First-principles data

ZnTiN2 in Pna21, (010) surface, 13.0 Å film / r2SCAN meta-GGA / ionisation energy 4.60 eV
Al₅Si in P31m, Sb replacing Si, substituted fraction x = 1/12 / HSE06 hybrid DFT / DOS within ~0.4 eV of E_F 0.374 states/eV per atom
Ti₂NbB₄ in Immm, Zr replacing Nb, substituted fraction x = 1/5 / MS-PBEl (remark: doubtful: it includes the strain energy of another functional's geometry) / ΔE_sub -0.08 eV
K₃NbO₈ in I4̄2m, Rb replacing K (8-fold site), substituted fraction x = 1/12 / r2SCAN meta-GGA / calculated widest gap in the density of states around E_F 3.299 eV / calculated HOMO-LUMO gap 3.299 eV
CaIrSn₃(100) slab in I4mm, t_film = 4.7 Å / HSE06 hybrid DFT / calculated VBM–CBM gap 0.00 eV
V₈Co₃Pd₉ in Cm / DFT (PBEsol) (remark: doubtful) / volume 13.2 Å3/atom
WAl, (001) film, about 12 Å thick ({100} on the underlying cubic axes) / HSE06 hybrid DFT / calculated VBM–CBM gap 0.00 eV
In6GaTe6Se in Cm, neutral Ga-on-Te antisite (site 1 of 6), 42-atom cell, from the pure elements / DFT-LDA (remark: doubtful: it includes the strain energy of another functional's geometry) / formation energy E_f 0.70 eV
WSnS₂Te₂ in Cm, ultrathin sheet, 2 layers thick / HSE12s (remark: doubtful) / E_vac − E_F 5.50 eV
ScSbO₄ in I4₁md, neutral Sc antisite on the Sb site, 24-atom supercell, elemental reference states / HSE06 hybrid DFT (remark: doubtful: it includes the strain energy of another functional's geometry) / formation energy E_f -1.70 eV
In₃Bi₂SbS₆ in Cm / r2SCAN+rVV10 / compression modulus 31 GPa
ordered Cd₀.₂₅Hg₀.₂₅Zn₀.₅S₀.₇₅Se₀.₂₅ in Cm / HSE06 hybrid DFT / formation enthalpy -0.72 eV/atom
ordered In₀.₂Ga₀.₈As₀.₂Sb₀.₈(100) slab in Imm2, t_film = 6.5 Å / HSE06 hybrid DFT / calculated VBM–CBM gap 0.65 eV
ordered PtSe₁.₈Te₀.₂ in Cm, ultrathin sheet, 1L nanosheet / HSE06+D3(BJ) (remark: doubtful) / ionisation energy 5.88 eV
FrAlGe(100) slab in P4/nmm, t_film = 10.8 Å / r2SCAN meta-GGA / γ_surf 0.37 J m⁻²
Ti4NbC4 in I4/m, N substituting for C, 1 in 16 / SevenNet-0 (machine-learned potential) / ΔE_sub -1.79 eV
Ca2CoMoO6 in I4/m / MS-PBEl / net spin moment 0.10 μB per atom
SnReS₃Se in C2/m / r2SCAN+D3(BJ) / mean interatomic distance between rhenium and its 6 nearest neighbouring atoms 2.433 Å
MgCu2Zn4 in I4/mmm / PET-OMat-S (machine-learned potential) / Hill shear modulus 26.93 GPa / Hill Young's modulus E_H 73.35 GPa / C11 120.4 GPa / C12 91.61 GPa / C13 49.66 GPa / C33 173.2 GPa
Zr₄FeGa(110) slab in P4/mcc, t_film = 4.6 Å / DFT (PBEsol) / E_vac − E_F 3.42 eV
K₂SrBe₂F₈ in R3̄m, Ga replacing Be, substituted fraction x = 1/8 / HSE06 hybrid DFT / cell length a 5.556 Å / c-axis lattice parameter 20.57 Å / average of the 4 shortest interatomic distances from the doping site 1.897 Å / change in cell volume per atom 4.391 %
LaScVAsO₈ in I4̄m2 / r2SCAN meta-GGA / absorption edge at α = 10 μm⁻¹ 4.011 eV / reflectance at 589 nm 13.12 % / RI at 589 nm 2.136 / absorption index k at 589 nm 0.000 / RI at 193 nm 2.438 / absorption index k at 193 nm 0.851
ScZr₂InN in P4/mmm, neutral Sc antisite on the Zr site, 30-atom host supercell / vdW-DF-cx / DOS within ~0.4 eV of E_F 0.629 states/eV per atom
CuAl2-type FeGe₂, Ta replacing Ge, substituted fraction x = 1/16 / OFR2 / DOS within ~0.4 eV of E_F 0.478 states/eV per atom / spin polarization near E_F -9.21 % / cell spin magnetic moment 10.29 Bohr magnetons / largest atomic spin magnetic moment 1.588 Bohr magnetons